- SnFeAg2S4 (space group Fmm2), biaxial ε_∥ = +2%, (001) plane: SevenNet-0 (machine-learned potential) E(ε) − E(0) 2.489 meV atom⁻¹, mean biaxial stress (tension positive) 0.856 GPa